DFT results

formula, case, functional, remark, "Rh 3d5/2 binding energy (referenced to the Fermi level, calibrated to one measured line) [eV]", Rh 3d5/2 binding energy shift relative to the substrate peak [eV], "Rh 3d5/2 core-level shift excluding final-state screening, relative to the same line of the substrate [eV]", core-hole screening contribution to the Rh 3d5/2 BE shift relative to the substrate signal [eV]
bare Rh(111), "surface Rh atom (bonded to 9 Rh, and to Co of the adsorbate; level with the adsorbate-free surface's top heavy atom) beside the adsorbed product of the step CoCp(CO)2 → Co(C5H5)(CO)* + CO*, coverage 1.01 per nm²", r²SCAN ΔSCF on r²SCAN+rVV10 geometries, "its lab check passed, but had no case like this; the product may have lower forms", 307.06, -0.16, -0.25, 0.09